Calculated properties

We ran GGA-PBEsol on NiFeB (No. 69) (+3% strain along [001], no Poisson relaxation) and found that its total magnetic moment per atom is 0.59 Bohr magnetons per atom.
When MoVSe₃S (No. 156) (under an applied pressure of 2 GPa) is calculated with PBE+D3(BJ), the total magnetic moment per atom is 0.14 Bohr magnetons per atom.